First-principles data

| formula | case | method | remark | result |
|---|---|---|---|---|
| Ca in Ag at 400 K | - | r2SCAN | - | free energy change per solute atom on segregation from the bulk to grain boundaries -0.534 eV; segregation energy at the most favourable site -0.700 eV; solute-induced volume change ΔV per solute atom 10.426 Å^3 |
| I41/a BaWO4(001) on F-43m AlP(110) | - | r2SCAN+rVV10 | - | work of separation 0.80 J/m²; shortest nearest-neighbor distance across the interface 1.83 angstrom; interface dipole potential step ΔV -1.95 eV |
| Pnma NiSi(011) on Pmc21 AlGaN2(010) [wurtzite (10-10)] | - | r2SCAN+rVV10 with HSE06 band edges | this method failed a lab check: a barrier's change between two metals on one substrate | Schottky barrier height for electrons 1.73 eV; Schottky barrier height for holes 2.66 eV |
| bilayer of TaCoTe4 | - | r2SCAN+rVV10 | this method failed a lab check: work of separation | work of separation 0.357 J/m² |
| I4/mmm WSi2(101) on R-3m PtCoO2(01-12) | - | r2SCAN+rVV10 | - | work of separation 2.39 J/m²; shortest nearest-neighbor distance across the interface 1.71 angstrom; ΔΦ (film relative to the substrate) 0.06 eV |
| cubic Co2MnSi(111)/hexagonal InGaO3(0001) interface | - | r2SCAN+rVV10 | this method failed a lab check: work of separation | work of separation 2.23 J/m² |
| Pd(001) on BaF2(111) (fluorite structure) | - | r2SCAN+rVV10 | - | interfacial distance 2.29 angstrom |
| 2D heterostructure GeH/PtTeSe | - | r2SCAN+rVV10 | - | E_bind 9.08 meV/Å²; interlayer distance 2.681 angstrom; potential step due to the interface dipole -0.07 eV |
| Fm-3m TiC(100) on P-3m1 MgCl2(0001) | - | r2SCAN+rVV10 with HSE06 band edges | this method failed a lab check: a barrier's change between two metals on one substrate | Schottky barrier height for electrons 2.10 eV; Schottky barrier height for holes 4.90 eV |
| MoP contact to diamond(110) | - | r2SCAN | - | interface energy E_int 4.51 J/m² |
| monoclinic SrNb2O6(010)/orthorhombic Sb2S3(100) heterointerface | - | r2SCAN+rVV10 with HSE06 band edges | - | VBM of the film relative to the substrate -2.17 eV; CBM of the film relative to the substrate 0.56 eV |
| Be contact to GaN(10-10) | - | r2SCAN with HSE06 band edges | this method failed its lab check | Schottky barrier height for electrons 0.80 eV; Schottky barrier height for holes 2.35 eV |
| Cr(110) on MgSiN2(100) | - | r2SCAN+rVV10 | - | interfacial distance 1.78 angstrom |
| face-centered cubic Ag(100)/cubic SrTiO3(100) interface | - | r2SCAN+rVV10 | - | shortest nearest-neighbor distance across the interface 2.43 angstrom; interface dipole potential step ΔV 0.34 eV |
| α-Li3N(10-10)/rhombohedral RbLuS2(10-14) heterointerface | - | r2SCAN+rVV10 with HSE06 band edges | - | VBM of the film relative to the substrate 0.92 eV; CBM of the film relative to the substrate -0.31 eV |
| Ru3Ti on a-SiO2 | - | r2SCAN with HSE06 band edges | a learned potential made the glass; doubtful | Schottky barrier height for holes 5.007 eV |
| Si→B substitution at the NiSi(212)/Si(001) junction interface | 1.69×10¹⁴ cm⁻² | HSE06 | the contact is strongly strained; an idealized interface; the same calculation in r2SCAN failed its lab check | E(Si site, interior of Si) − E(main interface site) 0.66 eV; ΔE (substituting for Si in Si atomic layer 3, relative to the main interface site) 0.05 eV; relative energy (Si site in the 2nd Si atomic layer vs. main interface site) 0.00 eV; energy change on moving the impurity from the main interface site to the Si site in the bulk of NiSi 1.11 eV |
| cubic CdSe(110)/tetragonal AlInAs2(100) [zincblende (110)] interface, fit 3 | - | r2SCAN+rVV10 | - | work of separation 0.61 J/m²; distance between the closest film and substrate atoms 2.42 angstrom; interfacial dipole shift -0.06 eV |
| cubic InP(110)/tetragonal LaCuOS(102) interface | - | r2SCAN+rVV10 | - | work of separation 0.91 J/m²; shortest nearest-neighbor distance across the interface 2.20 angstrom; interface dipole potential step ΔV 1.02 eV |
| Au(111) on β-silicon nitride-structured Si3N4(10−10) | - | r2SCAN+rVV10 | - | interfacial distance 2.09 angstrom |
| In(101) on tetragonal zirconia-structured HfO2(101) | - | r2SCAN+rVV10 | - | interfacial distance 2.48 angstrom |
| tetragonal InGaP2(112) [zincblende (110)]/chalcopyrite MgGeAs2(110) interface | - | r2SCAN+rVV10 | - | work of separation 1.67 J/m²; distance between the closest film and substrate atoms 2.37 angstrom; interfacial dipole shift 0.20 eV |
| hexagonal NbN(10-10)/rhombohedral IrF3(11-20) interface | - | r2SCAN+rVV10 | - | shortest nearest-neighbor distance across the interface 2.07 angstrom; interface dipole potential step ΔV -1.81 eV |
| cubic SiGe(110) with a hexagonal Zn(0001) overlayer | - | r2SCAN+rVV10 with HSE06 band edges | this method failed a lab check: a barrier's change between two metals on one substrate | Schottky barrier height for electrons 0.84 eV; Schottky barrier height for holes 0.17 eV |
| orthorhombic Pd2B(110)/monoclinic V2O5(001) interface | - | r2SCAN+rVV10 | - | shortest nearest-neighbor distance across the interface 2.17 angstrom; interface dipole potential step ΔV -2.90 eV |
| hexagonal Pd2Si(11-21)/tetragonal CdAs2(110) interface | - | r2SCAN+rVV10 | - | shortest nearest-neighbor distance across the interface 2.46 angstrom; interface dipole potential step ΔV 1.20 eV |
| tetragonal AgInS2(110) with a hexagonal WN(10-12) overlayer | - | r2SCAN+rVV10 with HSE06 band edges | this method failed a lab check: a barrier's change between two metals on one substrate | Schottky barrier height for electrons -0.24 eV; Schottky barrier height for holes 1.69 eV |
| a-P0.5Si0.5O1.37N0.59/GaN | - | dielectric-dependent PBE0 | a learned potential made the glass | computed gate dielectric bandgap 7.100 eV |
| RhSi contact to Si(001), with B segregation | - | r2SCAN | - | interface energy E_int 1.40 J/m² |
| rhombohedral MgB9N(0001)/trigonal MgO2H2(0001) heterointerface | - | r2SCAN+rVV10 with HSE06 band edges | - | VBM of the film relative to the substrate 2.97 eV; CBM of the film relative to the substrate -1.22 eV |
| AuCu3-type TmIn3(100)/orthorhombic SrCO3(101) interface | - | r2SCAN+rVV10 | - | shortest nearest-neighbor distance across the interface 2.23 angstrom; interface dipole potential step ΔV 2.14 eV |
| V2B3 on Ge(001) | - | r2SCAN with HSE06 band edges | this method failed its lab check | Schottky barrier height for electrons 0.71 eV; Schottky barrier height for holes -0.05 eV |